We ran r2SCAN+rVV10 on monoclinic (P21/c) ZrO2 (clamped to the polar phase's (101) plane at -1% biaxial strain, in its own lowest orientation) (remark: the monoclinic phase is strongly distorted) and found that its Z*(Zr), mean is 5.39 e and its Z*(O), mean is -2.70 e.